Calculated properties

| formula | symmetry | system | method | remark | result |
|---|---|---|---|---|---|
| HfFe4Co | F-43m, No. 216 | - | DFT (PBEsol) | - | net moment 1.4 μB/atom |
| K2HfTaO6 | I4/mmm, No. 139 | - | SCAN+rVV10 | - | theoretical band gap 0.0 eV |
| AlPO2Se2 | P1 | - | DFT (PBEsol) | - | energy of formation -1.4 eV/atom |
| SrHfPb2O6 | F-43m, No. 216 | - | DFT (PBEsol) | - | theoretical smallest direct gap 2.616 eV |
| WS3 | P-42_1m, No. 113 | - | HSE06 hybrid DFT | - | theoretical band gap 0.0 eV |
| SrMnIrAs2 | F222 | -0.8% uniaxial strain along [001] | DFT (PBEsol) | - | density of states within about 0.4 eV of the Fermi level 0.544 states/eV per atom; largest spin moment on one atom 2.428 μB; energy relative to the unstrained cell 0.193 meV/atom; uniaxial stress, positive in tension -0.361 GPa |
| Al3NiCu2 | P4mm, No. 99 | - | PBEsol+SOC | - | density of states within about 0.2 eV of the Fermi level 0.188 states/eV per atom |
| PbTl2Se2O8 | R-3m, No. 166 | - | DFT-LDA | doubtful: it includes the strain energy of another functional's geometry | energy of formation -1.1 eV/atom |